Simulation summary

| formula | case | method | remark | result |
|---|---|---|---|---|
| Ge(110), with one H on each top Ge atom | etch step (*Ge)(*GeH)GeBr2 → the surface without it + GeBr2(g) (GeBr2 leaving; once the site has reacted with 1 HBr), 1.36 nm² cell | RPBE//r²SCAN+rVV10 | r2SCAN+rVV10 missed its lab check on barriers | activation barrier 0.24 eV; transition-state energy relative to the adsorbed products 1.01 eV; overall activation energy (maximum energy rise from any state to any later state, desorption included) 0.24 eV |
| low-cristobalite SiO₂(101) with 4.9 NH₂ per square nanometre | etch step (*O)2SiF2 + HF(g) → (*O)SiF3 + *OH (HF breaking the Si-O back bond, with a neighbouring group of the surface as the proton's relay; once the site has reacted with 1 HF), in-plane cell area of 1.63 nm² | HSE06-D3(BJ)//r²SCAN+rVV10 with a CCSD(T) cluster correction | r2SCAN+rVV10 missed its lab check on barriers; the surface is metastable, as it has a lower form | barrier height ΔE‡ above the adsorbed pre-reaction complex 0.84 eV; transition-state energy minus the sum of the isolated reactant energies 0.31 eV; reverse activation barrier 0.72 eV |
| Si(100)-(2×1), with one H on each dimer atom | reaction Si-H* + Si3H8 → Si-SiH2(SiH3)* + SiH4 (ligand exchange on a hydrogen-ended surface), 1.18 nm² cell | RPBE//r²SCAN+rVV10 | not checked against measurements | intrinsic activation energy (adsorbed state to transition state) 2.32 eV; energy of the activated complex with the isolated reactants taken as zero 2.75 eV; transition-state energy relative to the adsorbed products 2.41 eV; overall activation energy (maximum energy increase from any state to any later state, including desorption) 2.75 eV |
| 4H-polytype SiC(0001̄) with one H atom bonded to each outermost C | etch step (*Si)3CH + I(g) → (*Si)3C• + HI(g) (I• taking H), cell area 0.98 nm² | rev-vdW-DF2//r²SCAN+rVV10 | r2SCAN+rVV10 missed its lab check on barriers; no saddle was found; on the hexagonally stacked one of this polytype's two terraces; semilocal DFT tends to lower or remove radicals' barriers; the gas has taken charge in one state, which semilocal DFT tends to put too low | barrier height measured from the adsorbed state 1.77 eV |
| β-Si₃N₄(0001) with 6.0 Si-H and 6.0 NH per 100 Å² | etch step (*N)2(*NH)SiH + HF(g) + NH3(g) → (*N)2SiHF···*NH2 + NH3(g) (HF adding across the Si-N back bond (to *NH), with NH3 as the proton's relay), in-plane cell area of 1.50 nm² | RPBE//r²SCAN+rVV10 | r2SCAN+rVV10 missed its lab check on barriers | barrier height ΔE‡ above the adsorbed pre-reaction complex 1.56 eV; transition-state energy minus the sum of the isolated reactant energies 1.00 eV; transition-state energy relative to the adsorbed products 0.29 eV; overall activation energy (maximum energy rise from any state to any later state, desorption included) 1.56 eV |
| amorphous Al₂O₃ surface with an OH density of 7.2 nm⁻² | etch step *Al + *OH + HBr(g) → *Al-Br + H2O(g) (HBr turning OH into H2O), cell area 1.11 nm² | rev-vdW-DF2//r²SCAN+rVV10 | not checked against measurements; a higher saddle may lie on the way; a lower path may exist; one patch of a glass that a learned potential made; other bonds change too; the saddle covers only a later part of the step; the surface is metastable, as it has a lower form | barrier height measured from the adsorbed state 0.04 eV |
| clean GaP(001) (2×4) surface reconstructed with mixed dimers | reaction PH2C(CH3)3(g) → PHC(CH3)3* + H* (dissociative adsorption; PHC(CH3)3 goes to the Ga atom and H to the P atom) at the two atoms of one dimer (bare Ga and bare P), simulation cell of area 2.36 nm² | r²SCAN+rVV10 | this method missed its lab check on barriers | intrinsic activation energy (adsorbed state to transition state) 1.07 eV; energy of the activated complex with the isolated reactants taken as zero -0.06 eV; activation energy of the backward reaction 0.99 eV |
| hydroxylated β-Ga2O3(010), with 5.8 terminal OH and 5.8 bridging OH per nm² | reaction O-H* + WF6 → O-WF5* + HF (first ligand exchange), 1.37 nm² cell | HSE06-D3(BJ)//r²SCAN+rVV10 | r2SCAN+rVV10 missed its lab check on barriers; a higher saddle may lie on the way; a lower path may exist; a more strongly bound state lies off this path | ΔE‡ (from the adsorbed state) 0.58 eV |
| hydroxylated w-ZnO(101̄0) (3.0 terminal OH, 3.0 bridging OH and 3.0 H₂O per nm²) | reaction O-H* + Hf(NMe2)4 → O-Hf(NMe2)3* + HNMe2 (first ligand exchange), surface supercell of 1.34 nm² | r²SCAN+rVV10 | this method missed its lab check on barriers; a barrierless path may exist | ΔE‡ (from the adsorbed state) 0.00 eV; ΔE‡ measured from the infinitely separated reactants -1.64 eV; barrier for the back reaction of the adsorbed products 0.14 eV |